* bare W(110) surface, Si atom (in Cl3Si; bonded to 3 Cl, and to 3 W of the surface) of the adsorbed product of the step SiCl4 → SiCl3* + Cl*, adsorbate coverage of 0.88 per nm²: r2SCAN+rVV10 (remark: the product may have lower forms) smallest bonded Si–Cl distance 2.07 Å, largest bonded Si–Cl distance 2.20 Å, minimum Si–W bond distance to the substrate 2.43 Å, maximum Si–W bond distance to the substrate 3.04 Å, z − z(top heavy atom of the adsorbate-free surface) 2.3 Å